First-principles data

Q: What does r²SCAN give for hexagonal Mo<sub>15</sub>S<sub>19</sub> [P6<sub>3</sub>/m] (remark: the magnetic order is undecided)?
A: The magnetization M is 0.03 μ_B/atom.

Q: What does HSEsol give for tetragonal Ag<sub>16</sub>BiGa<sub>7</sub>Al<sub>8</sub>Se<sub>32</sub> [I-4]?
A: The magnetization M is 0.00 μ_B/atom.

Q: What does r²SCANh give for monoclinic Ba<sub>16</sub>Mn<sub>7</sub>CrO<sub>32</sub> [C2/m] (remark: the magnetic order is undecided)?
A: The magnetization M is 0.02 μ_B/atom.

Task: estimate the r²SCAN result for delta-LiV<sub>2</sub>O<sub>5</sub>.
Answer: magnetization M 0.00 μ_B/atom

Task: estimate the HSE06+D3 result for cubic Zn<sub>3</sub>BeSe<sub>4</sub> [P-43m].
Answer: magnetization M 0.00 μ_B/atom

Q: What does r²SCANh give for orthorhombic Cu<sub>3</sub>SbSe<sub>3</sub> [Pnma]?
A: The magnetization M is 0.00 μ_B/atom.

Q: What does r²SCAN give for monoclinic Ca<sub>3</sub>ZrSi<sub>2</sub>O<sub>9</sub> [P2<sub>1</sub>/c]?
A: The magnetization M is 0.00 μ_B/atom.

Task: estimate the r²SCAN result for cubic YZr<sub>26</sub>O<sub>54</sub> [Fm-3m].
Answer: magnetization M 0.00 μ_B/atom

Q: What does r²SCAN give for tetragonal BaPtSi<sub>3</sub> [I4mm]?
A: The magnetization M is 0.00 μ_B/atom.

Q: What does r²SCAN give for Mg2C3 [C2/m]?
A: The magnetization M is 0.00 μ_B/atom.

Task: estimate the r²SCAN result for tetragonal LaCoGeN [P4/nmm] (remark: the magnetic order is undecided).
Answer: magnetization M 0.12 μ_B/atom

Task: estimate the r²SCAN result for orthorhombic Cs<sub>2</sub>KAuGe<sub>4</sub> [Pmmn].
Answer: magnetization M 0.00 μ_B/atom